DFT results

An O atom (bonded to 1 Ga and 2 Zn; 2.54 Å from the defect) at an O vacancy holding one H (charge +1; as H on metal; the missing O was bonded to 2 Ga and 1 Zn; nearest metals Ga at 1.8 Å, Ga at 1.8 Å, Zn at 2.6 Å, Zn at 3.2 Å and Ga at 3.4 Å) in a-In–Ga–Zn–O with cation ratio In:Ga:Zn = 1:3:6 was studied in HSE06 on r²SCAN geometries (remark: such values missed their lab check; a learned potential made the glass), where its nuclear quadrupole coupling constant C_Q of ¹⁷O equals 4.38 MHz.